According to HSE06 hybrid DFT, Li at the Al position complexed with Mg at the Al position in wurtzite aluminium nitride (P6$_{3}$mc, No. 186) (charge 0, spin 3/2, about Cs symmetry, nucleus: Al with 4 N at 1.87 to 1.89 Å, 3.74 Å from the atom with the most spin, mean of 2 alike) has an e²qQ/h of ²⁷Al of 4.05 MHz, a η$_{Q}$ of 0.62, a N↑ − N↓ in the atom's Voronoi cell of -0.003 electrons, a site-projected net spin of s character (PAW sphere) of -0.003 electrons, a N$_{p}$↑ − N$_{p}$↓ in the atom's PAW sphere of -0.005 electrons and a d-orbital spin population in the atom's PAW sphere of 0.004 electrons. According to PBEsol on HSE06 geometries, F at the O position complexed with Hf at the Al position in α-aluminum(III) oxide (charge +1, spin 1/2, about C1 symmetry, nucleus: Al with 6 O at 1.81 to 1.99 Å, 3.55 Å from the atom with the most spin) has an e²qQ/h of ²⁷Al of -4.43 MHz and a N↑ − N↓ in the atom's Voronoi cell of 0.006 electrons.